* Ti3Al7 intermetallic in P-1, #2, point defect Ga_Al (site 3 of 4), 1/21 substitution: HSE06 hybrid DFT substitutional energy -0.02 eV
* cadmium mercury zinc sulfide (CdHg3Zn4S8) in P3m1, #156, point defect Al_Zn (site 2 of 4), 1/12 substitution: r2SCAN meta-GGA substitutional energy 0.45 eV
* ordered W0.2Mo0.8N in P-6m2, #187, point defect O_N (site 3 of 3), 1/20 substitution: optPBE-vdW (remark: doubtful: it includes the strain energy of another functional's geometry) substitutional energy -0.59 eV
* chalcopyrite zinc silicon arsenide, point defect Pt_Zn, 1/10 substitution: GGA-PBEsol substitutional energy 0.97 eV
* yttrium zirconium nitride (Y5Zr3N8) in R-3m, #166, point defect Hf_Zr, 1/6 substitution: r2SCAN meta-GGA substitutional energy 0.00 eV
* indium vanadate-I, point defect Hg_In (site 1 of 2), 1/4 substitution: GGA-PBEsol substitutional energy 4.67 eV
* CdZnSeTe in Pmn21, Cu substituting for Zn, 1 in 8: r2SCAN+D3(BJ)-ATM substitutional energy 1.53 eV
* In4PAs2Sb in P-4m2, #115, point defect Se_P, 1/4 substitution: HSE06 hybrid DFT (remark: doubtful: it includes the strain energy of another functional's geometry) substitutional energy 0.03 eV
* W2MoAl intermetallic in Ama2, #40, point defect Fe_Mo, 1/8 substitution: r2SCAN+rVV10 substitutional energy 1.49 eV
* Ca2YAu2AgIn3 in Cm, #8, point defect Cd_Ca, 1/6 substitution: r2SCAN meta-GGA substitutional energy 1.57 eV
* tin platinum selenide (Sn2PtSe6) in C2/m, #12, point defect P_Se (next to 1 Pt and 2 Sn), 1/18 substitution: r2SCAN+rVV10 substitutional energy 1.54 eV
* Bi2CuO4 (copper bismuth oxide) in I4/mmm, #139, point defect Au_Cu, 1/5 substitution: r2SCAN meta-GGA substitutional energy 0.99 eV
* chalcopyrite cadmium tin phosphide in I-42d, #122, point defect Mo_Cd, 1/8 substitution: MACE-MPA-0 (machine-learned potential) substitutional energy 1.13 eV
* B20 cobalt monosilicide in P213, #198, point defect Ni_Si, 1/16 substitution: DFT-LDA (remark: doubtful: it includes the strain energy of another functional's geometry) substitutional energy 2.11 eV
* scandium vanadium rhodium boride (Sc2VRh5B2) in P4/mbm, #127, point defect Zr_V, 1/4 substitution: SevenNet-l3i5 (machine-learned potential) substitutional energy -0.90 eV
* scandium chromium iridium boride (Sc2CrIr5B2) in P4/mbm, #127, point defect Ga_B, 1/8 substitution: r2SCAN meta-GGA substitutional energy 1.68 eV